DFT results

ZnGa2SiAs4 in I-42m, Zn vacancy; HSE06 (remark: further charges may be stable); transition level ε(+2/-2) measured from the VBM: 0.13 eV; transition level ε(+2/-2) measured down from the CBM: 1.55 eV